First-principles data

orthorhombic PtPdSi₂ (space group Pmn2₁, no. 31)
functional: PBEsol
DOS near E_F (about ±0.2 eV): 0.228 states/eV per atom

trigonal In₄GaAlN₆ (space group P3m1, no. 156), +2% uniaxial strain parallel to [112̄0]
functional: GFN1-xTB (tight binding)
strain energy E_s: 1.779 meV atom⁻¹
longitudinal stress in uniaxial tension (+) or compression (−): 1.811 GPa

orthorhombic SnSi₃O₈ (space group Imm2, no. 44)
functional: PBE+D3
remark: doubtful: it includes the strain energy of another functional's geometry
ΔE relative to the Cmmm configuration: 5.737 meV atom⁻¹

Li2TaNbO6 (space group R3), -2% uniaxial strain along [0001]
functional: PBEsol
orientationally averaged effective hole mass (harmonic average): 2.442 m_0
strain energy E_s: 2.910 meV atom⁻¹
longitudinal stress in uniaxial tension (+) or compression (−): -4.244 GPa

orthorhombic MnFeF₄ (space group Cmmm, no. 65)
functional: LDA
maximum site-projected spin moment: 4.370 Bohr magnetons

trigonal HfTiSi₂C₄ (space group P3m1, no. 156)
functional: PBE
cell volume per atom: 12.6 Å3/atom

AlB2-type titanium diboride
functional: PBE
length of lattice vector a: 3.032 Å
c-axis lattice parameter: 3.228 Å
mass density: 4.490 g/cm3
mean nearest-neighbor separation: 1.961 Å
measured: a = 3.026 Å (hexagonal), density = 4.52 g/cm³ (hexagonal, theoretical density)

tetragonal SrCaRu₂O₆ (space group I4̄2m, no. 121)
functional: r2SCAN+rVV10
total magnetic moment per atom: 0.40 Bohr magnetons per atom

rhombohedral Pb₄SnS₄Te (space group R3m, no. 160), uniaxial [010] strain of +4.5%, laterally clamped
functional: HSE03
theoretical lowest direct bandgap: 0.593 eV

trigonal Mo₄SeS (space group P3m1, no. 156), constrained to the Bi₄SeS lattice
functional: rev-vdW-DF2
DOS near E_F (about ±0.4 eV): 0.773 states/eV per atom

rhombohedral Al₂TeSe (space group R3m, no. 160)
functional: PBE+D3(BJ)
remark: without LO-TO splitting
top zone-centre optical mode: 446 cm⁻¹

FeCoNi2 (space group I-4m2)
functional: PBE
formation enthalpy: -0.03 eV/atom